Q: What does r2SCAN+rVV10 give for MnCu2TlTe4 (I-42m)?
A: The site moments (Cu) is -0.09 μB, the site moments (Mn) is 4.14 μB and the site moments (Te) is -0.05 μB.

Task: estimate the r2SCAN+U result for Fe2CrTi3P6O24 (P1).
Answer: site moments (Cr) -2.40 μB

Q: What does r2SCAN meta-GGA give for Pd12Ni3Cr (P4/mmm)?
A: The site moments (Cr) is -3.32 μB.

Task: estimate the r2SCAN meta-GGA result for AlCo4Fe (C2/m).
Answer: site moments (Fe) 2.99 μB and site moments (Al) -0.08 μB

Q: What does r2SCAN meta-GGA give for MnW8 (I4/mmm)?
A: The site moments (Mn) is 2.94 μB.

Task: estimate the r2SCAN+U result for Li2Mn2OF6 (P-1).
Answer: site moments (O) -0.11 μB

Q: What does r2SCAN+rVV10 give for MnTl3Se4 (I-43m)?
A: The site moments (Mn) is 2.58 μB and the site moments (Se) is -0.11 μB.

Task: estimate the r2SCAN+U result for TlNpCl6 (P-31c).
Answer: site moments (Np) 2.24 μB and site moments (Cl) -0.07 μB

Q: What does r2SCAN+rVV10 give for PaCs2S3 (Cmcm)?
A: The site moments (Pa) is 0.74 μB.

Task: estimate the r2SCAN meta-GGA result for Zn4VZr (F-43m).
Answer: site moments (V) 2.53 μB

Q: What does r2SCAN meta-GGA give for cerium oxytelluride (Ce2O2Te) (I4/mmm)?
A: The site moments (Ce) is 0.92 μB.

Q: What does r2SCAN meta-GGA give for AmNa2S3 (C2/m)?
A: The site moments (Am) is 5.49 μB.

Q: What does r2SCAN meta-GGA give for In2VTi3 (P-3m1)?
A: The site moments (V) is 1.94 μB.

Task: estimate the r2SCAN+rVV10 result for C24H32CuN4O6 (P-1).
Answer: site moments (Cu) 0.66 μB

Q: What does r2SCAN meta-GGA give for GaCoNb (P-62m)?
A: The site moments (Nb) is 0.05 μB.

Task: estimate the r2SCAN meta-GGA result for Ga3IrCo2Hf3 (P-62m).
Answer: site moments (Ir) 0.20 μB

Q: What does r2SCAN+U give for PuK5O6 (C2/m)?
A: The site moments (Pu) is 1.30 μB.

Q: What does r2SCAN+rVV10 give for InBa3P (C2/m)?
A: The site moments (In) is 0.03 μB.

Task: estimate the r2SCAN meta-GGA result for CoFe14Si (Cmmm).
Answer: site moments (Co) 1.99 μB and site moments (Si) -0.12 μB

Q: What does r2SCAN meta-GGA give for V4CuSe8 (F-43m)?
A: The site moments (Cu) is -0.06 μB and the site moments (V) is 1.50 μB.

Q: What does r2SCAN+U give for NiBa2O4 (I4/mmm)?
A: The site moments (Ni) is 1.03 μB.

Q: What does r2SCAN+U give for PuEuF6 (R-3m)?
A: The site moments (Eu) is 6.25 μB and the site moments (Pu) is 4.04 μB.

Task: estimate the r2SCAN meta-GGA result for Co9LaSi4 (I4/mcm).
Answer: site moments (La) -0.08 μB and site moments (Si) -0.05 μB

Q: What does r2SCAN meta-GGA give for Hf3NbFe8 (R3m)?
A: The site moments (Nb) is -0.84 μB.